[HISS] C_Si defect near the polar-face SiO2/4H-SiC interface, 1.4 Å into the 4H-SiC from interface 2, the C face, (000-1), of 4H-SiC against SiO2, at a site bonded to 4 C (remark: one site in one model; a metastable level in HSE06; includes a wider rearrangement of the stack; the same calculation in HSE06 missed its lab check): E(+2/+1) − E_V in terms of the 4H-SiC valence band edge = 1.43 eV